DFT results

hydroxylated α-cristobalite SiO2(101) (single silanols, 4.9 OH/nm²), adsorbed product of the step O-Ge(OMe)3* + Sb(SiMe3)3 → O-Ge(OMe)2(Sb(SiMe3)2)* + SiMe3(OMe) (earlier: Ge(OMe)4 binds at O-H and loses OMe as MeOH), areal coverage of 0.61 per square nanometer / r²SCAN on r²SCAN+rVV10 geometries (remark: the product may have lower forms) / ΔVL on adsorption with respect to the adsorbate-free substrate -0.88 eV
monoclinic HfO2(001) bearing 7.6 bridging OH per nm² (hydroxylated), reaction O-H* + SiH(NMe2)3 → O-SiH(NMe2)2* + HNMe2 (first ligand exchange), simulation box cross-sectional area: 1.06 nm2 / RPBE//r²SCAN+rVV10 (remark: not checked against measurements) / adsorption energy E_ads of the reactant (negative = exothermic) 0.64 eV / reaction energy from separated reactants to separated products 1.29 eV / energy of reaction ΔEr at the most favourable site studied (reactants and products both separated) -0.03 eV / reaction energy from isolated reactants to adsorbed products (before desorption) 1.29 eV / gaseous product desorption energy -0.01 eV